DFT results

r²SCAN predicts that amorphous silicon aluminum oxynitride (Si0.6Al0.4O1.179N0.414) (remark: a learned potential made the glass) has a per-atom formation energy of -2.428 eV/atom.
r2SCAN with HSE06's shift predicts that a-Sn0.75Mg0.17Ga0.08O1.79 (remark: a learned potential made the glass) has an index of refraction (n) for 633 nm light of 2.010.
r2SCAN+rVV10 gives amorphous hafnium silicon lanthanum oxynitride (Hf0.54Si0.35La0.11O0.778N0.778) (remark: a learned potential made the glass) a dens. of 7.389 g/cc, an E-modulus of 150 GPa, a mean coordination of the cations of 5.41, a mean bond length ⟨d⟩ of 2.094 Å and an energy of formation ΔEf of -2.47 eV/atom.
r²SCAN gives amorphous Al-Si-Lu-O (cation ratio Al:Si:Lu = 68:20:12) (remark: a learned potential made the glass) a static dielectric constant ε0 of 8.04.
r2SCAN+rVV10 gives amorphous arsenic-selenium (40 at.% As and 60 at.% Se) (remark: a learned potential made the glass) a dens. of 4.395 g/cc, an E-modulus of 15.1 GPa, a mean coordination of 2.40, a mean bond length ⟨d⟩ of 2.427 Å and an energy of formation ΔEf of -0.0329 eV/atom.
r2SCAN with HSE06's shift gives a-Al0.69Zr0.17Hf0.14O1.66 (remark: a learned potential made the glass) a calculated optical band gap (Tauc) of 5.60 eV and an index of refraction (n) for 633 nm light of 1.849.
r²SCAN gives Fe0.64Ni0.18B0.1P0.08 metallic glass (remark: a learned potential made the glass) a dens. of 7.483 g/cc, a mean coordination of 12.2, a mean bond length ⟨d⟩ of 2.508 Å and an energy of formation ΔEf of -0.0396 eV/atom.
r²SCAN gives Co0.71B0.23Mo0.06 metallic glass (remark: a learned potential made the glass) a dens. of 8.432 g/cc, a mean coordination of 12.1, a mean bond length ⟨d⟩ of 2.409 Å and an energy of formation ΔEf of 0.0368 eV/atom.
r2SCAN+rVV10 predicts that a-Si0.58Na0.29Mg0.13O1.43 (remark: a learned potential made the glass) has a dens. of 2.379 g/cc, an E-modulus of 55.5 GPa, a mean coordination of the cations of 4.38, a mean bond length ⟨d⟩ of 1.956 Å and an energy of formation ΔEf of -2.83 eV/atom.
r²SCAN predicts that a-La0.6Ta0.33Te0.07O1.87 (remark: a learned potential made the glass) has a static dielectric constant ε0 of 21.4.
a learned potential gives amorphous silicon scandium oxynitride (Si0.72Sc0.28O1.62N0.16) a dens. of 2.652 g/cc, a number density of 72.83 atoms/nm³ and an average cation CN of 4.392.
r2SCAN+rVV10 gives a-Si0.6B0.22Al0.18O1.8 (remark: a learned potential made the glass) a dens. of 2.181 g/cc, an E-modulus of 56.6 GPa, a mean coordination of the cations of 3.78, a mean bond length ⟨d⟩ of 1.598 Å and an energy of formation ΔEf of -2.89 eV/atom.